First-principles data

TM run on Co1 W3 in Pm3̄n, #223 finished: density of states within about 0.2 eV of the Fermi level = 1.069 states/eV per atom, spin polarisation near the Fermi level = -25.41 %, largest spin moment on one atom = 1.136 μB
DFT-r2SCAN run on InScCu2O2Te2 in P4mm, at 10 GPa finished: density of states within about 0.2 eV of the Fermi level = 0.204 states/eV per atom
optB86b-vdW run on Zr₂SnC MAX phase in P6₃/mmc, #194 finished: density of states within about 0.2 eV of the Fermi level = 0.401 states/eV per atom
WC run on B1 Fe1 in P6̄m2, #187, (112̄0)-plane biaxial strain: +0.75% finished: density of states within about 0.2 eV of the Fermi level = 0.446 states/eV per atom, mean Fermi velocity = 3.592 10⁵ m/s
DFT (LDA) run on Ag1 Zn5 in P6̄2m, #189 finished: density of states within about 0.2 eV of the Fermi level = 0.140 states/eV per atom
DFT (LDA) run on NbGa in Cmcm, -1.5% biaxial strain in the (010) plane (remark: doubtful: the average over energy may be far from the value at the Fermi level itself, and can even change the other way) finished: density of states within about 0.2 eV of the Fermi level = 0.256 states/eV per atom
MS2 run on NiGe in P4/nmm, -3% biaxial strain in the (110) plane finished: density of states within about 0.2 eV of the Fermi level = 0.293 states/eV per atom, mean Fermi velocity = 5.935 10⁵ m/s
HISS+SOC run on PtCuAgSb in F-43m finished: density of states within about 0.2 eV of the Fermi level = 0.229 states/eV per atom, mean Fermi velocity = 10.27 10⁵ m/s